Computed values

| Compound | Space group | Functional | Result |
|---|---|---|---|
| F1 O1 Ru1 | P41212, #92 | r2SCAN | absorptive part of the interband relative permittivity at 0.5 eV 26; absorptive part of the interband relative permittivity at 0.75 eV 36; absorptive part of the interband relative permittivity at 1 eV 19; absorptive part of the interband relative permittivity at 1.25 eV 13; absorptive part of the interband relative permittivity at 1.5 eV 10; absorptive part of the interband relative permittivity at 2 eV 5.9 |
| Cu2 Pd3 Si1 | Cmmm, #65 | r2SCAN | absorptive part of the interband relative permittivity at 0.5 eV 58; absorptive part of the interband relative permittivity at 0.75 eV 27; absorptive part of the interband relative permittivity at 1 eV 20; absorptive part of the interband relative permittivity at 1.25 eV 21; absorptive part of the interband relative permittivity at 1.5 eV 17; absorptive part of the interband relative permittivity at 2 eV 15 |
| In3 Nb12 Ru1 | Pmmm, #47 | r2SCAN | absorptive part of the interband relative permittivity at 0.5 eV 152; absorptive part of the interband relative permittivity at 0.75 eV 73; absorptive part of the interband relative permittivity at 1 eV 54; absorptive part of the interband relative permittivity at 1.25 eV 46; absorptive part of the interband relative permittivity at 1.5 eV 40; absorptive part of the interband relative permittivity at 2 eV 30 |
| Mg2NiPdGe2 | Ibam | r2SCAN | absorptive part of the interband relative permittivity at 3 eV 8.0; absorptive part of the interband relative permittivity at 5 eV 7.0 |